Formula; Symmetry; System; Functional; Result
Ca4Nb4SnGe3; Amm2; -; PET-MAD-S 1.6 (machine-learned potential); bulk modulus 69 GPa
La2CuZn4Ga3; P-4m2; neutral hydrogen interstitial (H(i)), 30-atom supercell; DFT (PBEsol); density of states within about 0.4 eV of the Fermi level 0.396 states/eV per atom
BaSr2AlO; Pmmm; neutral missing strontium atom (VSr), 30-atom supercell; r2SCAN meta-GGA; density of states within about 0.4 eV of the Fermi level 0.688 states/eV per atom
WMo2Te6; P-6m2; neutral missing tellurium atom (VTe) (site 2 of 3), pure-element reservoirs, 36-atom supercell; rev-vdW-DF2; defect formation energy 2.79 eV